Calculated properties

Within r2SCAN+rVV10, cluster of 4 Mg atoms on Al(111) (lowest-energy non-flat-lying structure) is found to have a minimum intra-cluster Mg-Mg bond length of 2.98 Å, a nearest-neighbour distance to surface Al of 2.81 Å, a net Hirshfeld spin moment of the cluster of 0.3 μ_B and an energy to detach the cluster from the support with its shape held frozen (positive if bound) of 3.58 eV.

The reaction O-H* + BH3 → O-BH2* + H2 (first ligand exchange) on SiO$_2$(101) (α-cristobalite, 4.9 single silanols/nm²) (in-plane supercell area of 1.63 nm²) was studied in transition-state theory on HSE06-D3(BJ)//r2SCAN+rVV10 with a ωB97M-V cluster correction (remark: r2SCAN+rVV10 missed its lab check on barriers), where its log10 of the rate constant (s⁻¹) for reaction from the adsorbed state at 300 °C equals 3.4 and its log10 of the rate constant (s⁻¹) for reaction from the adsorbed state at 400 °C equals 4.6.

the reactant complex of the gas-phase oxidative addition Rh(MeCp) + HBr → RhH(MeCp)Br (triplet electronic state) was studied in ωB97M-V//ωB97X-D3(BJ) (remark: not checked against measurements), where its relative enthalpy at 298 K (vs. separated reactants) equals -55.2 kJ mol⁻¹.

gaseous Te(OH)(OiPr) (name: hydroxo(isopropoxo)tellurium) was studied in binary-encounter-Bethe (BEB) theory on G0W0 levels//ωB97X-D3(BJ) (remark: this method missed its lab check), where its peak total electron-impact ionisation cross-section equals 17.6 Å².

A complex of a H interstitial defect and a Zr atom occupying an Y lattice site in cubic yttrium(III) oxide (Ia-3) (charge 0, C1 symmetry, local vibrational mode: the 2nd highest of 3) was studied in DFT (r2SCAN), where its proportion of the vibrational mode's kinetic energy localised on the hydrogen of the defect equals 0.97 and its angle of the mode eigenvector to a ⟨111⟩ axis at the defect's hydrogen atom equals 18 deg.

A Ga atom (bonded to 6 O; 3.11 Å from the defect) at interstitial H (charge -1; as a hydroxyl; nearest metals Ga at 2.5 Å, Ga at 2.5 Å, Ga at 2.8 Å, Ga at 2.9 Å and Ga at 3.1 Å) in non-crystalline Ga$_2$O$_3$ was studied in LAK on r2SCAN geometries (remark: such values missed their lab check; a learned potential made the glass; metals trap two of the electrons), where its nuclear quadrupole coupling constant C_Q of ⁷¹Ga equals 19.6 MHz.

the second transition state in the aqueous oxidation of the Si-H bond of Si(SiH3)2F-H (a cluster model of silicon) by H2O2 with F⁻ (3 further explicit waters, etchant at 1 mol/L, its parts already together, multistep oxidation; at this point: H-O forms, Si-H breaks, O-O breaks and H transfer) was studied in ωB97M-V/SMD//B3LYP-D4, where its Si-H Wiberg bond order (bond to the leaving group) equals 0.56, its intrinsic atomic orbital (IAO) charge on the Si center equals 0.90 e and its partial charge on the leaving hydrogen from intrinsic atomic orbital analysis equals -0.18 e.

gaseous CaF (name: calcium monofluoride) was studied in G0W0@ωB97X-D3(BJ)//ωB97X-D3(BJ) (remark: not checked against measurements), where its E$_B$ of occupied level 1 (numbered from the HOMO, degenerate levels grouped) equals 6.1 eV, its E$_B$ of occupied level 2 (numbered from the HOMO, degenerate levels grouped) equals 12.5 eV, its E$_B$ of occupied level 3 (numbered from the HOMO, degenerate levels grouped) equals 13.0 eV and its E$_B$ of occupied level 4 (numbered from the HOMO, degenerate levels grouped) equals 33.4 eV.

Al diffusion along the Σ3(112)[1-10] symmetric tilt GB in fcc Ir was studied in RPBE (remark: the same calculation in r2SCAN missed its lab check), where its ΔE for moving the solute from its most stable bulk Ir site to the segregation site (negative = downhill) equals -0.09 eV.

Within DFT (r2SCAN), a Ga atom (neighbours O at 1.86, 1.91 and 1.93 Å; nearest metal Zn at 3.02 Å; 1.8 Å from the defect) with the most spin in its sphere at an O vacancy holding one H (charge 0; as H on metal; the missing O was bonded to 1 Ga and 2 Zn; nearest metals Ga at 1.8 Å, Zn at 1.9 Å, Zn at 1.9 Å, Zn at 3.2 Å and Zn at 3.3 Å) in amorphous Ga-Zn oxide (Ga:Zn = 1:5) (remark: not checked against measurements; a learned potential made the glass; it may ionize in a larger cell; this method's Ga and In couplings were 30 to 70% too small in two measured radicals; the isotropic part lacks core polarization; this form is never the stable one in HSE06) is found to have a ⁶⁹Ga isotropic HFC constant of 3368 MHz, a ⁶⁹Ga principal HFCC (smallest in magnitude) of 3300 MHz, an intermediate-magnitude principal component of the gallium-69 hyperfine interaction of 3302 MHz and a largest-magnitude principal component of the gallium-69 hyperfine interaction of 3501 MHz.

Within DFT-PBEsol, in-plane H diffusion along the coincidence interface between Cu(111) and Si-terminated 3C-SiC(111) (13:9 coincidence cell, rotation angle 13.9°, SiC strained by -1.4% and -1.4%) (remark: the same calculation in r2SCAN missed its lab check; an idealized interface) is found to have a ΔE for moving the solute from its most stable bulk Cu site to the segregation site (negative = downhill) of -0.13 eV.

Within PBEsol ΔSCF on r2SCAN+rVV10 geometries, a Br atom (bonded to Al of the surface) of reacted HBr (split into Br (on Al) and H (on O)) on bare a-Al$_2$O$_3$ (adsorbate coverage of 0.90 per nm²) (remark: not checked against measurements; one small patch, and a learned potential made the glass; other products may be lower) is found to have a Br 3d5/2 XPS chemical shift referenced to the Br atom bonded to H in the free HBr molecule of -2.73 eV.

polar orthorhombic (Pca21) HfO2 with Y on 12.5% of the cation sites and W on 6.25% of the cation sites (stress-free, one quasi-random Hf26Y4W2O64 cell, uniform polarization reversal with oxygen crossing the cation planes, through Pbcm) was studied in r2SCAN+rVV10 (remark: not checked against measurements), where its transition-state energy for polarization switching, relative to the initial polar state equals 174.8 meV per formula unit, its energy offset of the reversed-polarization state from the starting state, without dopant migration equals 1.8 meV per formula unit and its spontaneous polarisation along c, taken as half the switched charge equals 70.8 μC cm⁻².

The reaction Si-C + CH3OH → Si-OCH3 + H-C of one molecule with one Si-C bond in amorphous organosilica (SiCOH) with a quarter of its siloxane linkages replaced by Si-CH$_2$-Si (represented by Si$_{32}$C$_{16}$O$_{48}$H$_{32}$) (initial state with the molecule beside one typical 1.88 Å bond, which joins the target Si (neighbors: 2 O, 2 C) to the leaving C (neighbors: 2 H, 2 Si, angles to this bond 107°, 108° and 118°)) was studied in r2SCAN+rVV10 (remark: the glass is a bond-switching model), where its d(Si–C) between the attacked and leaving atoms equals 1.88 Å, its Si–O distance (attacked atom to the molecule's O) equals 4.10 Å, its distance d(O–H) between the molecule's O and the H being transferred equals 0.97 Å and its internuclear distance r from the migrating H to the leaving-group C equals 4.66 Å.

F interstitial migration in rhenium (P6$_3$/mmc) (fastest direction: [001]) was studied in r2SCAN + harmonic transition-state theory (remark: not checked against measurements; most of the impurity would be trapped at vacancies, so a measured diffusivity would be lower; reaching this path from the most stable site may cost more), where its base-10 logarithm of the diffusivity D (m²/s) at 100 °C equals -19.4, its base-10 logarithm of the diffusivity D (m²/s) at 400 °C equals -13.7, its base-10 logarithm of the diffusivity D (m²/s) at 800 °C equals -11.1, its diffusion activation energy Q (from the slope of the Arrhenius plot at 400 °C) equals 0.94 eV and its base-10 logarithm of the Arrhenius prefactor for diffusion in m²/s at 400 °C equals -6.7.

Within DLPNO-CCSD(T)/CBS//B3LYP-D4 plus ωB97M-V/SMD solvation with no outer waters and a literature proton hydration energy, the aqueous equilibrium [Pb(C2O4)(H2O)2] ⇌ [Pb(C2O4)(OH)(H2O)]⁻ + H⁺ (ligand, in any protonation state: oxalate) (remark: the same calculation in ωB97M-V/SMD missed its lab check; the method's mean absolute error on like measurements is 4.4 log units) is found to have a pKa (25 °C) of 11.3.